Calculated properties

BaZrO₃-based perovskite alloy with 1 Na on the Ba sublattice and 1 F on the O sublattice per 8 formula units, lowest-energy arrangement found, fully relaxed cell, space group Amm2, pseudocubic a ≤ b ≤ c; DFT-PBEsol (remark: not checked against measurements; its symmetry isn't settled; includes local shifts around the defects); polar displacement parallel to a averaged over zirconium sites 0.001 angstrom; average Zr polar off-centering along b 0.001 angstrom; mean polar displacement Δ_Zr along c 0.000 angstrom